Simulation summary

formula & space group & system & functional & remark & result \\
\hline
gas-phase DEA pathway of Ru(CO)2(NH3) with Ru(CO)2⁻ as the ionic fragment and NH3 as the neutral fragment & - & - & r²SCAN-D4//ωB97X-D3(BJ) & not checked against measurements & thermodynamic threshold energy at 0 K -0.04 eV \\
O-deficient monoclinic HfO2 (P21/c) with 4.69% of O sites vacant and uncompensated & - & stress-free, Hf32O61 cell & r²SCAN+rVV10 & - & angle between the a and c axes of the monoclinic cell (β) 99.1 deg; volume per cation 34.02 Å^3 \\
gaseous Se(NH2)⁺ & - & singlet, cation of: amidoselenium & B2GP-PLYP-D3(BJ)//ωB97X-D3(BJ) & - & electronic energy of the triplet state with respect to the singlet state 0.15 eV \\
In-Ga-Zn oxide (amorphous, 2:1:2 metal atomic ratio) & - & O atom (bonded to 2 In and 1 Ga; to 3 In and 1 Ga without the defect; 3.55 Å from the defect) at interstitial H (charge +1; as a hydroxyl; nearest metals Ga at 2.3 Å, Zn at 2.5 Å, In at 2.5 Å, Ga at 2.6 Å and Zn at 2.9 Å) & r2SCAN meta-GGA & such values missed their lab check; a learned potential made the glass & NQCC C_Q for ¹⁷O -4.51 MHz; quadrupolar asymmetry parameter η_Q 0.54 \\
lone Ru adatom on the Ti-alloyed Mo(110) surface, with Ti in 25% of top-layer sites & - & - & DFT (PBEsol) & not checked against measurements; the added element's arrangement is assumed & hopping barrier along the easiest diffusion direction 0.842 eV \\
second intermediate in the aqueous cleavage of the Zr-O bond of Zr(OH)3-OSi(OH)3 (a cluster model of a silicate of Zr) by H3PO4 & - & 3 further explicit waters, etchant at 1 mol/L, a path on which the metal first binds the new group; at this point: with the bond whole and a new group other than water on the metal & ωB97M-V/SMD//B3LYP-D4 & - & Zr(central)–O(leaving) Wiberg index 0.30; IAO-derived charge of the zirconium center 1.74 e; q_IAO(leaving O) -0.88 e \\
In-Ga-Zn oxide (amorphous, 4:1:1 metal atomic ratio) & - & Zn atom (bonded to 5 O; to 4 O without the defect; 2.66 Å from the defect) at interstitial H (charge -1; as a hydroxyl; nearest metals Ga at 2.3 Å, In at 2.4 Å, In at 2.6 Å, Zn at 2.7 Å and In at 2.7 Å) & r2SCAN meta-GGA & such values missed their lab check; a learned potential made the glass; metals trap two of the electrons, and in HSE06 such forms are almost never as stable as charge +1 & ⁶⁷Zn quadrupole coupling C_Q (eQV_zz/h) 30.5 MHz; quadrupolar asymmetry parameter η_Q 0.20 \\
cubic GaAs & - & Pb_Ga & DD-RSH-CAM & a charge may not be stable; this method missed its lab check & lowest value of q among the stable charge states -1 e \\
gaseous SnF4(NHMe2) & - & name: (dimethylamine)tetrafluorotin & PBE0-D3(BJ)//ωB97X-D3(BJ) & not checked against measurements & vertical ionization energy 11.59 eV; AIE (cation is a loosely bound fragment complex) 9.07 eV; E(neutral) − E(anion) with both at the neutral equilibrium geometry 0.30 eV; adiabatic electron affinity (EA_a) 1.43 eV; anion vertical electron detachment energy (VEDE) 3.21 eV \\
clean W(110) & - & reaction HfCl4 → HfCl3* + Cl* at a full inhibitor layer of acetic acid (bound by AcOH → C2H3O2* + ½ H2; 7.4 per nm²), less one molecule per cell,, 1.48 nm² cell, gas at 10 Pa & transition-state theory on rev-vdW-DF2//r²SCAN+rVV10 & not checked against measurements; the inhibitors move aside, over an unknown barrier; the product can fall back, so it assumes a further step that takes 1 s; with estimated vibrations & log10 of the site-normalised net rate (s⁻¹) at 150 °C, parallel reactions not considered -26.0; log10 of the site-normalised net rate (s⁻¹) at 250 °C, parallel reactions not considered -23.2; log10 of the site-normalised net rate (s⁻¹) at 350 °C, parallel reactions not considered -21.7 \\
β-phase Si3N4(0001) covered by 6.0 OH and 6.0 NH per nm² & - & full inhibitor layer of (dimethylamino)trimethylsilane (bound by SiMe3(NMe2) + H* → SiC3H9* + C2H7N), 1.50 nm² cell, 2.0 molecules per nm² & r²SCAN+rVV10 & the slab has a lower form & mean surface-adsorbate Si-O bond length 1.66 Å; mean Bader charge of the largest adsorbed fragment of a molecule 0.87 e; change in cell dipole moment relative to the uninhibited surface, positive with the positive end outward 0.92 e Å \\
Si(001)–SiO2 interface model 3 & - & Si atom (bonded to 4 Si at 2.36 to 2.43 Å; 0.5 Å into the Si from the interface) in a stack & PBEsol ΔSCF on HSE06 geometries & atoms' shifts narrowly missed their lab check; one small model of the interface; the frozen core made Si's shifts 12% too large in test molecules & Si 2p core-electron binding energy shift (ΔCEBE), with the average inside the silicon set to zero 0.08 eV; Si 2p XPS shift (initial-state part, referenced to the average peak position inside the Si) -0.03 eV; final-state screening component of the Si 2p XPS shift from the mean line in the bulk-like region of the Si 0.11 eV \\
reaction Ti(N(CH3)2)2* → Ti(CH3NCH2)(N(CH3)2)* + H* on Al-terminated γ-TiAl(110) & - & - & rev-vdW-DF2 & this method missed its lab check; the barrier may be too low, as DFT didn't follow the whole path & reaction barrier measured from the adsorbed reactant 0.52 eV \\
BaCu6As2 & No. 123 & r2SCAN structure & LAK + Boltzmann transport with a constant mean free path & the same calculation in r2SCAN missed its lab check & ordinary low-field Hall coefficient R_H for B ∥ a at 295 K (negative for electrons) 6.24 ×10⁻¹⁰ m³/C; initial slope dρ_H/dB of the ordinary Hall resistivity at 295 K for B ∥ c (negative if electron-like) -2.28 ×10⁻¹⁰ m³/C; orientation-averaged normal Hall coefficient at 295 K (low field, negative for n-type conduction) 3.40 ×10⁻¹⁰ m³/C \\
interstitial H near the interfaces of the Si(001)/SiO2/Hf0.5Zr0.5O2 stack & - & 1.5 Å into the amorphous Hf0.5Zr0.5O2 from interface 3, the second interface of SiO2 with Hf0.5Zr0.5O2, bonded to 1 O at charge +1, bonded to 1 Hf at charge -1 & r2SCAN meta-GGA & one site in one model; the same calculation in HSE06 missed its lab check & spacing of the (q/q−1) and (q+1/q) charge transition levels, U_eff = ε(q/q−1) − ε(q+1/q), at q = 0 -2.61 eV \\
an O vacancy in amorphous In-Ga-Zn oxide (In:Ga:Zn = 1:4:1) & - & 174-atom sample no. 5 & HSE06 hybrid DFT & a learned potential made the glass; not checked against measurements & long-range migration barrier from the lowest-energy site, charge state +2 1.59 eV \\
bare Cu(100) & - & ordered monolayer of the phosphonic acid C2H7O3P (R-PO(OH)2 → RPO3H* + ½ H2, R = ethyl) & rev-vdW-DF2 & not checked against measurements; a small difference, which magnifies errors; at one density or more, a proton has passed between the heads, so the equation gives their average form & incremental reaction energy per added molecule (4.51 → 5.26 nm⁻², negative if exothermic) -1.9 eV \\
anion fragmentation (GeH2(CF3)⁻ → GeH2 + CF3⁻, gas phase) & - & - & ωB97M-V//ωB97X-D3(BJ) & not checked against measurements & 0 K dissociation energy 2.70 eV \\
the gas-phase reaction Ni(CH2CHCH2)2 → Ni + CH2CHCH2CH2CHCH2 & - & - & ωB97M(2)//PBE0-D3(BJ) & not checked against measurements; far from the other functionals; a ground state's spin is unsure & molar reaction enthalpy at 298 K 421.6 kJ/mol \\
dissociation of gaseous TaF3(NH2)⁻ into TaF3⁻ and NH2 & - & - & ωB97M-V//ωB97X-D3(BJ) & not checked against measurements & 0 K dissociation energy 4.44 eV \\
CH2CC adsorbed on Ru/Si-terminated CsCl-type RuSi(110) & - & - & r²SCAN+rVV10//rev-vdW-DF2 & the same calculation in rev-vdW-DF2 missed its lab check & ΔE_form (ref. CH4(g) and H2(g)) 4.75 eV \\
NiPr2⁺ (rearranged structure) + GeH3⁻ ion-pair channel of electron collisions with GeH3(NiPr2) in the gas phase & - & - & B2GP-PLYP-D3(BJ)//ωB97X-D3(BJ) & not checked against measurements & thermodynamic threshold energy at 0 K 6.53 eV \\
gas-phase reaction GaH3(NCMe) → GaH3 + MeCN & - & NCMe: acetonitrile & a collision-limit estimate on r²SCAN-D4//PBE0-D3(BJ) & not checked against measurements & log10 of an upper bound on the high-pressure rate constant in s⁻¹ at 200 °C 9.2; log10 of an upper bound on the high-pressure rate constant in s⁻¹ at 300 °C 10.5; log10 of an upper bound on the high-pressure rate constant in s⁻¹ at 400 °C 11.3 \\
pristine NiSi(010) in the Pnma setting with b as the smallest lattice parameter & - & C atom (in CH2F; bonded to 2 H and F, and to Si of the surface) of reacted CH2F2 (split into CH2F (on Si) and F (on Si)), coverage 0.89 per nm² & r²SCAN on r²SCAN+rVV10 geometries & the thin slab distorts; the surface is metastable, as it has a lower form; other products may be lower & ground-state QTAIM charge of C -0.15 e; final-state Bader charge of C, including the core-hole charge -0.73 e; change in adsorbate Bader electron population from the ground state to the core-hole state (overestimates electron transfer) 0.44 \\